Computed values

clean (100) surface of TiN, Mo(CO)6 adsorbed on a full inhibitor layer of 1,2,4-triazole (bound by triazole → C2H2N3* + ½ H2; 5.6 per nm²), 1.78 nm² surface unit cell, gas-phase pressure of 10 Pa by transition-state theory on rev-vdW-DF2//r2SCAN+rVV10 (remark: not checked against measurements; with estimated vibrations) → log10 of the equilibrium fractional coverage by the intact molecule, ignoring reactions (250 °C) -8.1